Calculated properties

Formula; Case; Method; Remark; Radial distance R of the 3 nearest Si atoms from Cr [Å]; Distance between Cr and its 4th closest Si neighbour [Å]
zinc-blende Ge0.5Si0.5; Cr-for-Ge substitution, ordered model, charge -1, 3 unpaired electrons; HSE06; rough, as its electronic state depends on the k-points; 2.42; 2.42